Calculated properties

According to ωB97M-V//r²SCAN+rVV10, (2,4-dimethylpentadienyl)(ethylcyclopentadienyl)ruthenium adsorbed on amorphous SiO2 with 4.1 OH per nm² (associative (non-dissociative) adsorption at 0.69 nm⁻²) (remark: the same calculation in r2SCAN+rVV10 missed its lab check; one small patch, and a learned potential made the glass; the surface is metastable, as it has a lower form) has an E$_{ad}$ (negative values indicate attraction to the surface) of -1.31 eV.
According to r²SCAN+rVV10//rev-vdW-DF2, the CH$_{2}$CCH$_{2}$/Ru(10$\bar{1}$1) adsorption system (remark: the same calculation in rev-vdW-DF2 missed its lab check) has an adsorption energy, with more negative values meaning stronger binding of -3.27 eV and a ΔE$_{f}$ [CH$_{4}$(g)/H$_{2}$(g) reference] of 1.93 eV.
According to r²SCAN+rVV10, Cr(acac)3 adsorbed on hydroxylated α-Al2O3(0001), with 15.3 bridging OH per nm² (coverage 0.73 per nm², intact) (remark: not checked against measurements) has an E$_{ad}$ (negative values indicate attraction to the surface) of -0.99 eV.
At the HSE06-D3//r²SCAN+rVV10 level, GeH$_{4}$ on H-terminated Si(111), all top-layer Si dangling bonds capped by H (associative (non-dissociative) adsorption at 0.87 nm⁻²) (remark: not checked against measurements) shows an E$_{ad}$ (negative values indicate attraction to the surface) of -0.22 eV.
At the rev-vdW-DF2 level, NH$_{3}$(ads) on CH$_{2}$CHCH$_{2}$-precovered Mo(110) with a CH$_{2}$CHCH$_{2}$ areal density of 2.7 × 10^14 cm⁻² (surface cell area 1.12 nm²) (remark: this method missed its lab check on clean surfaces) shows an adsorption energy, with more negative values meaning stronger binding of -0.85 eV and a shift in adsorption energy vs. the clean surface (positive if weaker) of 0.27 eV.
According to RPA@PBEsol//r²SCAN+rVV10, atomic F adsorbed on TiN(111), with a full layer of O in the places of the next N, and H on one O in three (adsorbate surface density 1.08 × 10¹⁸ m⁻²) (remark: not checked against measurements; an idealized termination; a bond of the surface opens) has an E$_{ad}$ (negative values indicate attraction to the surface) of -3.54 eV.
At the RPA@PBEsol//r²SCAN+rVV10 level, AlCl3 adsorbed on hydroxylated m-HfO2(-111), 2.3 terminal + 2.3 bridging OH nm⁻² (molecular adsorption, coverage 0.76 nm⁻²) (remark: not checked against measurements; counts from the monomer, though the vapour can be largely dimers) shows an E$_{ad}$ (negative values indicate attraction to the surface) of -3.14 eV.
According to RPBE-D3//r²SCAN+rVV10, CO$_{2}$ adsorbed on a β-Si$_{3}$N$_{4}$(0001) surface terminated with 6.0 NH$_{2}$ nm⁻² and 6.0 NH nm⁻² (associative (non-dissociative) adsorption at 0.67 nm⁻²) (remark: not checked against measurements) has an E$_{ad}$ (negative values indicate attraction to the surface) of -0.25 eV.
At the rev-vdW-DF2 level, atomic F adsorbed on Ni-terminated δ-Ni2Si(100) (axes b < a < c) (remark: this method missed its lab check) shows an adsorption energy, with more negative values meaning stronger binding of -4.71 eV and a ΔE$_{f}$ [HF(g)/H$_{2}$(g) reference] of -0.82 eV.
According to rev-vdW-DF2//r²SCAN+rVV10, AlMe3 adsorbed on amorphous InGaZnO4 with 6.9 OH per nm² (associative (non-dissociative) adsorption at 0.86 nm⁻²) (remark: not checked against measurements; one small patch, and a learned potential made the glass; counts from the monomer, though the vapour can be largely dimers; the surface is metastable, as it has a lower form; at best metastable, as a reacted form is lower in r2SCAN+rVV10) has an E$_{ad}$ (negative values indicate attraction to the surface) of -1.58 eV.